Simulation summary

r2SCAN+rVV10 predicts that Tl<sub>2</sub>AuBr<sub>3</sub> [R-3] has a net magnetization of 0.00 μ_B/atom.

r2SCAN predicts that CoIrB<sub>2</sub> [Pmc2<sub>1</sub>] has a net magnetization of 0.00 μ_B/atom.

r2SCAN+U gives Ni2PdO4 [P4/mmm] a net magnetization of 0.00 μ_B/atom.

r2SCAN+rVV10 gives AuCu2CsTe2 [C2/m, #12] a net magnetization of 0.00 μ_B/atom.

PBE gives BaCuGe [P6<sub>3</sub>/mmc] a net magnetization of 0.00 μ_B/atom.

r2SCAN gives Pb<sub>2</sub>MnHfO<sub>6</sub> [R3] a net magnetization of 0.00 μ_B/atom.

PBE predicts that CrRh6ZnC [F-43m] has a net magnetization of 0.21 μ_B/atom.

r2SCAN+rVV10 gives calcium peroxide (CaO<sub>2</sub>) [C2/c] a net magnetization of 0.00 μ_B/atom.

PBE gives magnesium cyanamide (MgCN<sub>2</sub>) [I-42d] a net magnetization of 0.00 μ_B/atom.

PBE predicts that TaCo<sub>3</sub> [R-3m] has a net magnetization of 0.00 μ_B/atom.

PBE+U predicts that Co<sub>3</sub>O<sub>5</sub> [P-1] has a net magnetization of 0.00 μ_B/atom.

r2SCAN predicts that KRh<sub>3</sub>B<sub>2</sub> [P6/mmm] has a net magnetization of 0.00 μ_B/atom.

r2SCAN predicts that Cu<sub>3</sub>S<sub>2</sub> [F-43m] has a net magnetization of 0.00 μ_B/atom.

r2SCAN+rVV10 predicts that Cs<sub>2</sub>PoCl<sub>6</sub> [P6<sub>3</sub>mc] has a net magnetization of 0.00 μ_B/atom.

r2SCAN predicts that CaFe<sub>4</sub>As<sub>2</sub> [Cmmm] has a net magnetization of 0.00 μ_B/atom.

PBE gives Li<sub>4</sub>MgSi [P6/mmm] a net magnetization of 0.00 μ_B/atom.